dithallium tritelluride (C2/c) by HSEsol -> calculated electronic band gap 0.79 eV [observed: band gap = 0.7 eV]
Cs2Na2IrO4 (C2/m) by r2SCAN meta-GGA -> max. atomic moment 1.19 Bohr magnetons, μ0M 0.00 T, FM stabilisation energy against the most favourable competing order -10 meV per magnetic atom
K4Cr3O6Br7 (P-1) by r2SCAN meta-GGA -> density 3.11 g/cc, formation energy with respect to competing phases 137 meV per atom, cohesive energy of the solid 3.67 eV per atom
BiSbTe3 (R3m) by r2SCAN+rVV10 -> magnetization M 0.00 Bohr magnetons per atom
Y4Ge2BrCl3 (P3m1) by HSEsol -> calculated minimum direct energy gap 0.91 eV, density 4.15 g/cc, formation energy with respect to competing phases 1 meV per atom
YCoNi (Imma) by r2SCAN meta-GGA -> volume per atom 15.3 Å3/atom
SrSi4As2 (Cmmm) by r2SCAN meta-GGA -> magnetization M 0.00 Bohr magnetons per atom
RaNi2P4 (Immm) by HSE06 hybrid DFT -> calculated electronic band gap 0.00 eV